Computed values

Calculations on the point defect Ag_Cd in monoclinic CdGaInO₄ in Cm (1 out of 4) with r2SCAN meta-GGA yield a net spin moment of the cell of 1 μB and a largest spin moment on one atom of 0.460 μB.
Calculations on the (010) surface of Sc3TaNb2C6 in C2/m (9.5 Å film) with PET-MAD-S 1.6 (machine-learned potential) yield a surface energy of 3.09 J/m2.
With r2SCAN meta-GGA, we obtain for the point defect V_Al⁰ in tetragonal Al₄CoNi₂Ru in P4/mmm (32-site supercell) a mean outward shift of the defect site's first shell of neighbours of -0.019 Å and a largest shift of a host atom of 0.049 Å.
With vdW-DF-cx, we obtain for orthorhombic PtZr₅ in Cmmm a theoretical band gap of 0.00 eV.
With DFT (PBEsol), we obtain for a slab cut parallel to the (001) plane of AgFe₂S₃ (thickness ≈ 11 Å, Te substituted for the outermost S) (remark: doubtful) a density of states within about 0.2 eV of the Fermi level of 0.696 states/eV per atom, a spin polarisation near the Fermi level of 1.20 % and a largest spin moment on one atom of 2.263 μB.
With PET-OMAD-S (machine-learned potential), we obtain for LiCu2SbS4 in Pc a shear modulus (Hill average) of 19.66 GPa, a Young's modulus (Hill average) of 52.63 GPa, a highest zone-centre vibration of the computed cell of 387.5 cm⁻¹, an energy of mixing from Cu3SbS4 and Li3SbS4 in the Pmn21 structure of 8.212 meV/atom, a Poisson's ratio (Hill average) of 0.339 and a longitudinal speed of sound in a polycrystal of 4.453 km/s.
Calculations on the point defect V_O⁰ (next to 3 Pt) in a sheet of O₆Pt₂Sn (27-site supercell) with sX-LDA (remark: doubtful: the run may have ended in a false, metastable or unconverged electronic or spin state) yield a theoretical widest gap near the Fermi level of 1.810 eV and a theoretical gap between filled and empty levels of 1.810 eV.
Calculations on monoclinic CNb₆P₂ in C2/m with r2SCAN meta-GGA yield a density of states within about 0.4 eV of the Fermi level of 0.435 states/eV per atom.
With r²SCAN+D3(BJ)-ATM, we obtain for a 2D sheet of monoclinic Mo₃Se₄Te₄W in Cm (1L) an electron effective mass of 0.53 m_e.
Calculations on the (110) surface plane of tetragonal AlCuNb in I4mm (4.1 Å thin film) with r²SCAN+SOC yield a density of states within about 0.2 eV of the Fermi level of 0.760 states/eV per atom.
Calculations on the point defect Co_Ta in orthorhombic TaTe₄ in Cccm (1 out of 8) with DFT-LDA yield a net spin moment of the cell of 1.926 μB and a largest spin moment on one atom of 1.301 μB.
With r2SCAN meta-GGA, we obtain for the (11-20) surface plane of trigonal Au₃CuNi₂Sn₆ in P-31m (7.2 Å thin film) a work function of 4.24 eV.
Calculations on the (100) surface plane of orthorhombic Pd₅Rh in Cmmm (7.7 Å thin film) with HSE06 hybrid DFT yield a work function of 5.14 eV.
With DFT-LDA, we obtain for the (100) surface plane of orthorhombic Ag₄AuIn in Cmmm (8.2 Å thin film) a work function of 4.79 eV.
Calculations on the point defect V_O⁰ in a sheet of BrH₃O (35-site supercell) with HSE06 hybrid DFT (remark: doubtful) yield an electron affinity of 1.91 eV.
Calculations on the (010) surface plane of orthorhombic Rh₂Y₂Zn in Immm (11.6 Å thin film) with r²SCAN+D3(BJ) yield a work function of 3.44 eV.
With DFT (PBEsol), we obtain for Sn4Ge4SeSTe6 in Pm a theoretical band gap of 0.22 eV.
With BEEF-vdW, we obtain for monoclinic Cr₂Hf₃Mn₇ in C2/m a density of states within about 0.4 eV of the Fermi level of 1.249 states/eV per atom, a spin polarisation near the Fermi level of 13.91 % and a largest spin moment on one atom of 0.739 μB.
Calculations on tetragonal La₂NiY in P4mm with DFT (PBEsol) yield a density of states within about 0.4 eV of the Fermi level of 1.272 states/eV per atom.
Calculations on Mg2Rh3In in P4/mmm with MS1 yield a density of states within about 0.2 eV of the Fermi level of 0.384 states/eV per atom.
With r2SCAN meta-GGA, we obtain for trigonal AgCuF₈Ti in P3m1 a magnetic moment of 0.09 μB/atom.
Calculations on orthorhombic CoSiZr₂ in Pmc2₁ with DFT (PBEsol) (remark: without LO-TO splitting) yield a highest zone-center phonon of 368 cm-1.
With DFT (PBEsol), we obtain for the point defect Cuᵢ⁰ in monoclinic Au₇CuIn₂Sb₂ in C2/m (24-site supercell) (remark: doubtful: the cells may differ in a second way, such as a distortion that only some of them made, so their differences needn't come from the stated change) a density of states within about 0.4 eV of the Fermi level of 0.376 states/eV per atom.
With HSE06 hybrid DFT, we obtain for cubic AsIrTe in P2₁3 an onset of strong absorption (10 per μm) of 2.460 eV, a reflectance at 589 nm of 39.51 %, a refractive index at 589 nm of 4.383, an extinction coefficient at 589 nm of 0.083, a refractive index at 193 nm of 2.074 and an extinction coefficient at 193 nm of 2.553.